monoclinic GeSiB5 in Cm, monoclinic by the Wannier-Mott model (on r2SCAN's masses and permittivity) (remark: by the Wannier-Mott model) -> calculated exciton binding energy included in the optical gap 0.06 eV
Y2Si2O7 in Fd-3m by DFT-r2SCAN -> formation energy from the elements -3.4 eV atom⁻¹
orthorhombic In2Cs3Sb3 in Cmcm, orthorhombic by r2SCAN+rVV10 -> bulk modulus K 16 GPa
monoclinic Ni2Ag3LiO6 in C2/m, monoclinic, temperature: 300 by r2SCAN+U -> largest eigenvalue of κ_lat (r2SCAN+U, phonon BTE, T = 300 K) 32.96 W m⁻¹ K⁻¹, orientation-averaged κph at 300 K with all elements monoisotopic (Boltzmann transport, r2SCAN with a Hubbard U correction) 26.68 W m⁻¹ K⁻¹, Γ_4ph/Γ_total of heat-carrying phonons at 300 K (r2SCAN+U, BTE) 12.7 %, Λ50 (r2SCAN+U phonon BTE, 300 K) 52.4 nm, BTE-calculated LTC along the a axis at 300 K using r2SCAN+U 23.10 W m⁻¹ K⁻¹, b-axis κL at 300 K from the phonon BTE with r2SCAN+U 21.77 W m⁻¹ K⁻¹
trigonal Ta2Hf2C3Se2 in P-3m1, trigonal by r2SCAN+rVV10 -> mass per unit volume 11.13 g/cm^3, formation energy ΔEcp relative to the most competing phases 134 meV/atom, energy of cohesion 7.48 eV atom⁻¹, density of states at the Fermi level 0.31 per eV per atom
monoclinic AlLu3SrSiO9 in P2_1/c, monoclinic by DFT-r2SCAN -> net spin moment 0.0 μB per atom
orthorhombic ScCa2O3 in Immm, orthorhombic by r2SCAN with the coupling to phonons -> r2SCAN electronic specific heat coefficient γ, including any spin-orbit correction 5.22 mJ/(mol K²)
triclinic Hf2Cs4OF12 in P1, triclinic by DFT-HSE06 -> calculated Eg 6.1 eV
GaVO4 in I-4 by at 0 K, r2SCAN -> maximum rij^S 1.90 pm/V, largest clamped electro-optic figure of merit n³r/ε with ε along the field 1.61 pm/V, clamped Pockels figure of merit n³r maximised over direction 8.9 pm/V
Sc2HfC2O in P-3m1 by DFT-r2SCAN -> volume 12 Å^3/atom
rhombohedral FeScAlP3O12 in R3c, rhombohedral by r2SCAN+U -> largest local moment 3.95 μ_B, magnetization 0.00 T, energy change from FM to the most stable non-FM ordering -18.5 meV per magnetic atom
cubic Mo3Li3Na4O12Cl in P-43n, cubic by DFT-r2SCAN -> rigidity modulus 11 GPa, modulus of elasticity in tension 30 GPa
trigonal Sc6O5N in P-3m1, trigonal by DFT-PBEsol -> bulk modulus K 196 GPa
tetragonal MnCaPH in P4/nmm, tetragonal by DFT-r2SCAN -> net spin moment 0.0 μB per atom
tetragonal Pb2InLi in P4/mmm, tetragonal, (212) surface plane by DFT-r2SCAN -> work function φ 3.8 eV
orthorhombic BiBaCs in Pnma, orthorhombic, (201) surface plane by DFT-r2SCAN -> surface energy γ 0.3 J/m2
KPb4V3O12 in P63, temperature: 300 by Boltzmann equation in PET-MAD, on a structure that the potential relaxed and DFT didn't -> mean relative phonon linewidth at 300 K (BTE, machine-learning potential) 14.69 %
hexagonal W2VNaS6 in P6_3/mcm, hexagonal by r2SCAN+rVV10 -> net spin moment 0.0 μB per atom
cubic MgSc3N in Pm-3m, cubic by DFT-r2SCAN -> formation energy from the elements -0.9 eV atom⁻¹
tetragonal Zn2Ag2Se3 in I-4m2, tetragonal by DFT-HSE06 -> calculated Eg^dir 0.78 eV
alpha-Pb3V2O8 in C2 by r2SCAN+U -> net spin moment 0.0 μB per atom
trigonal Ir3Pd2CuO6 in P-3m1, trigonal, (0001) surface plane by DFT-r2SCAN -> surface energy γ 1.4 J/m2
hexagonal Be13Pd2Li3 in P-6m2, hexagonal, (11-20) surface plane by DFT-PBEsol -> surface energy γ 1.9 J/m2
trigonal SnGa5KP6 in P3m1, trigonal, (11-21) surface plane by DFT-r2SCAN (remark: may be polar) -> surface energy γ 0.8 J/m2